First-principles data

Within PET-MAD-S 1.6 (machine-learned potential), MgZnSnSe₄ (#82) is found to have a lowest optical phonon at the zone centre (negative if imaginary) of 74.34 cm⁻¹.